Calculated properties

HSE06 gives a neutral Bi vacancy (5-fold site) in RhPt2Bi4 in C2/m (28-atom cell, from the pure elements) (remark: doubtful: it includes the strain energy of another functional's geometry) an energy of formation of 2.3 eV. optPBE-vdW predicts that SrCaAg in I4mm (remark: without LO-TO splitting) has a highest optical phonon frequency at Γ of 151 cm-1. HISS gives zirconium on the lanthanum site (next to 7 Ga) in intermetallic La₄RhGa₃ in Pmm2 (1 of 16 replaced) a density of states N(E) averaged over approximately E_F ± 0.4 eV of 0.670 states/eV per atom. PBEsol predicts that a (010)-oriented surface of intermetallic Zr₂CoGa in P2₁/m (7.5-Å-thick slab) has a work function of 3.9 eV. PBEsol gives the cesium potassium silver fluoride Cs₃KAg₄F₁₂ in P422 a density of states N(E) averaged over approximately E_F ± 0.4 eV of 0.257 states/eV per atom and a mixing energy relative to CsAgF₃ and KAgF₃ in the I4/mcm structure of 0.514 meV atom⁻¹. PET-MAD-S 1.6+D3(BJ) (machine-learned potential) predicts that lithium on the mercury site (site 6 of 7) in Hg₇Se₃Te₄ in Cm (1 of 21 replaced) has a ΔE_sub of -1.4 eV. HSE06 predicts that the (11-20) surface of CaRuGa2 in R-3m (6.3 Å film) (remark: doubtful: it includes the strain energy of another functional's geometry) has a γ_surf of 1.3 J m-2. PBEsol gives Ga2AlAsSb2 in C222 a heat of formation of -0.2 eV atom⁻¹. HISS gives orthorhombic calcium hafnate a calculated max. energy gap near E_F of 7.034 eV and a calculated energy separation between the highest filled and lowest empty states of 7.034 eV. optB86b-vdW gives the (110) surface of MnCu2Al Heusler alloy in Fm-3m (8.3 Å film) a density of states N(E) averaged over approximately E_F ± 0.2 eV of 0.548 states/eV per atom and a largest on-site spin moment of 3.702 μB. PBEsol+D3(BJ) gives Cl substituting for Se (site 2 of 4) in KAsSe2 in Cc (1 in 16) (remark: doubtful: it includes the strain energy of another functional's geometry) a ΔE_sub of -0.4 eV. HSE06 predicts that the molybdenum tungsten manganese silicide MoW₂Mn₆Si₃ in C2/m has a calculated band gap of 0.0 eV.